Computed values

Ti2InP (P63/mmc) was studied in MACE-MPA-0 (machine-learned potential), where its atomic volume equals 18.1 Å^3/atom.
ZrSnSSe3 (P3m1) was studied in mTASK, where its calculated band-gap energy equals 1.51 eV.